DFT results

We ran r2SCAN on orthorhombic Ag₂RhAu (Cmmm, No. 65) and found that its v_L (polycrystal) is 3.813 km/s, its shear sound speed (polycrystalline) is 1.660 km/s and its Debye temperature from elastic constants is 219.4 K.

We ran BLYP on Sc2Pd3Au4 (C2/m) (remark: doubtful: it includes the strain energy of another functional's geometry) and found that its formation enthalpy is -0.64 eV per atom.

When cubic Fe₁₂Si₃Ge (Pm3̄m, No. 221) is calculated with TM, the density of electronic states g(E) within roughly 0.4 eV on either side of the Fermi level is 0.857 states/eV per atom, the DOS spin polarization near E_F is 10.20 % and the maximum site-projected spin moment is 2.512 μ_B.

When silver on the rhodium site (Ag_Rh) (site 1 of 2) in hexagonal SrRh₂ (P6₃/mmc, No. 194) (with 12.5% silver) is calculated with HISS, the density of electronic states g(E) within roughly 0.4 eV on either side of the Fermi level is 0.535 states/eV per atom.

When the (110) surface of IrRhCoAl3 (P4mm) (8.3 Å film) is calculated with HSEsol, the density of electronic states g(E) within roughly 0.2 eV on either side of the Fermi level is 0.262 states/eV per atom, the DOS spin polarization near E_F is -4.83 % and the maximum site-projected spin moment is 1.557 μ_B.

We ran HSE06 on a neutral vacancy on the germanium sublattice (V_Ge) in monoclinic Mo₂Ru₃Si₃Ge₂ (P2/m, No. 10) (30-atom cell, chemical potentials of the pure elements) (remark: doubtful: it includes the strain energy of another functional's geometry) and found that its defect formation energy is 0.76 eV.

We ran HSE06+D3(BJ) on rhombohedral Sn₂Se₃ (R3̄m, No. 166) and found that its density of electronic states g(E) within roughly 0.4 eV on either side of the Fermi level is 0.335 states/eV per atom.

When cubic TaMnCo₂ (Fm3̄m, No. 225) is calculated with MACE-MPA-0 (machine-learned potential), the v_L (polycrystal) is 5.039 km/s, the shear sound speed (polycrystalline) is 2.335 km/s and the Debye temperature from elastic constants is 331.6 K.

We ran MS-B86bl on the (10-10) surface of Ca2RuGa3 (P63/mmc) (9.5 Å film) and found that its density of electronic states g(E) within roughly 0.2 eV on either side of the Fermi level is 0.587 states/eV per atom.

We ran r2SCAN on a (112̄0)-oriented surface of rhombohedral LaYGeSe (R3m, No. 160) (4.2 Å thick) and found that its average nearest-neighbour interatomic distance is 2.779 Å, its slab thickness between the outermost nuclei is 2.150 Å and its shortest interatomic distance is 2.757 Å.

We ran rVV10 on an atomically thin sheet of monoclinic NbW₄S₈Se₂ (Cm, No. 8) (1-layer-thick film) and found that its formation enthalpy is -0.77 eV per atom.

We ran r2SCAN on the (100) surface of VO (P4/nmm) (12.6 Å film) and found that its surface energy is 0.63 J/m².

When a (110)-oriented surface of tetragonal Mg₃Ir₂Ag (P4/mmm, No. 123) (4.5 Å thick) is calculated with r2SCAN, the surface energy is 1.43 J/m².

When gold on the nickel site (Au_Ni) (next to 4 C) in tetragonal CsNiC₂N₂Cl (I4/mmm, No. 139) (site fraction 1/4) is calculated with WC (remark: doubtful), the net spin magnetization integrated over the cell is 3 μ_B.

We ran LDA on monoclinic Cs₂Tl₃Cl₅ (C2/m, No. 12) and found that its computed direct band gap is 2.922 eV.

We ran rVV10 on an atomically thin sheet of rhombohedral BaBi₂O₄ (R3̄m, No. 166) (1-layer-thick film) and found that its conduction-band effective mass is 2.31 m_0.

When a (110)-oriented surface of Heusler GdPd₂In (4.8 Å thick) is calculated with PBEsol, the average nearest-neighbour interatomic distance is 2.732 Å, the slab thickness between the outermost nuclei is 2.715 Å and the shortest interatomic distance is 2.714 Å.

We ran PBEsol on manganese on the nickel site (Mn_Ni) (11-fold site) in hexagonal Ni₂Ge (P6₃/mmc, No. 194) (site fraction 1/24) and found that its density of electronic states g(E) within roughly 0.4 eV on either side of the Fermi level is 0.597 states/eV per atom, its DOS spin polarization near E_F is -0.64 %, its net spin magnetization integrated over the cell is 1.21 μ_B and its maximum site-projected spin moment is 1.474 μ_B.

When tetragonal ZrPd₉Sb₂ (P4/mmm, No. 123) is calculated with LDA, the density of electronic states g(E) within roughly 0.4 eV on either side of the Fermi level is 0.476 states/eV per atom.

When orthorhombic TlAgSnFCl₅ (Imm2, No. 44) is calculated with PET-MAD-S 1.6 (machine-learned potential), the formation enthalpy is -1.24 eV per atom.

When mercury on the zinc site (Hg_Zn) in tetragonal AgZn₂InS₄ (I4̄2m, No. 121) (site fraction 1/10) is calculated with r2SCAN, the unit cell dimension a is 5.620 Å, the lattice constant c is 11.26 Å, the avg. dopant–NN distance (4 neighbors) is 2.562 Å and the change in average atomic volume is 1.406 %.

When an atomically thin sheet of PuBr3-type NdBr₃ (N = 2 layers) is calculated with r2SCAN+D3(BJ), the m_h* (harmonic average over directions) is 0.508 m_0 and the maximum site-projected spin moment is 3.043 μ_B.

When platinum on the nickel site (Pt_Ni) in rhombohedral Mg₂Ni₃B (R3̄m, No. 166) (site fraction 1/12) is calculated with rev-vdW-DF2, the density of electronic states g(E) within roughly 0.4 eV on either side of the Fermi level is 0.459 states/eV per atom.

We ran r2SCAN+rVV10 on a (112̄0)-oriented surface of rhombohedral BaLaNO (R3m, No. 160) (9.4 Å thick) and found that its E_vac − E_CBM is 1.19 eV.

When iridium on the vanadium site (Ir_V) in scheelite-type LuVO₄ (site fraction 1/4) is calculated with HSE06 (remark: doubtful: it includes the strain energy of another functional's geometry), the ΔE_sub is 8.36 eV.

We ran r2SCAN on Co substituting for Cu (5-fold site) in La2PdCu3Zn4 (P-4m2) (1 in 12) and found that its ΔE_sub is 0.61 eV.

We ran PBEsol on monoclinic RbMgMnCl₆ (C2, No. 5) (remark: without LO-TO splitting) and found that its maximum zone-center phonon frequency (no LO-TO splitting) is 357 cm-1.

When a neutral selenium antisite on the mercury site (Se_Hg) in triclinic HgGaAlS₃Se (P1, No. 1) (35-atom cell, chemical potentials of the pure elements) is calculated with PBEsol, the defect formation energy is 1.82 eV.

When oxygen on the sulfur site (O_S) (site 4 of 4) in triclinic K₄PdP₂S₈ (P1̄, No. 2) (site fraction 1/16) is calculated with PBEsol, the ΔE_sub is -1.72 eV.

We ran HSE06 on a neutral Sb interstitial in La5YSb6 (C2/m) (36-atom cell, from the pure elements) (remark: doubtful: it includes the strain energy of another functional's geometry) and found that its defect formation energy is 2.52 eV.

When hexagonal Ti₂NSb (P6₃/mmc, No. 194) is calculated with PBEsol, the average volume per atom is 14.2 Å3/atom.

When a neutral Os-on-Fe antisite in double perovskite Ca2FeOsO6 (P21/c) (40-atom cell) is calculated with PBEsol (remark: doubtful: the moment doesn't fit the electron count, so bands are partly filled on this k-mesh), the net spin magnetization integrated over the cell is 9.331 μ_B and the maximum site-projected spin moment is 3.550 μ_B.